At the r²SCAN+rVV10 level, triclinic Os2P12Ru [#2] (remark: doubtful: it includes the strain energy of another functional's geometry) shows a mixing energy relative to OsP4 and RuP4 in the P-1 structure of 1.244 meV per atom.